cubic RbAlO2 (No. 227) by r²SCAN => density ρ 3.71 g/cm3, formation energy ΔE_cp relative to the most competing phases 21 meV atom⁻¹, energy of cohesion 5.27 eV atom⁻¹
thiospinel MgCr2S4 by r2SCAN+rVV10 => E_f -1.25 eV atom⁻¹
hexagonal Sr3CoO5 (No. 173) by r²SCAN => E_f -2.43 eV atom⁻¹
orthorhombic LaLu2BiO6 (No. 31) by GGA-PBE => cell volume per atom 14.9 Å³/atom